crystal	symmetry	method	volume per atom [Å^3/atom]
TiSiN	I4₁md, no. 109	GGA-PBE	11.4